Simulation summary

According to HSE06 hybrid DFT, Ba5Nb2O9(O2) [C2/c] has a calculated band gap of 4.24 eV.

At the r2SCAN+rVV10 level, CaLa5Se8 [I-4] shows a calculated band gap of 0.00 eV.

At the HSE06 hybrid DFT level, Pb3SnTe4 [R-3m] shows a calculated band gap of 0.90 eV.

In experiments on CuInSe2 (I-42d), the band gap is 1.0 eV. According to r2SCAN+rVV10, alpha-CuInSe2 has a calculated band gap of 0.00 eV.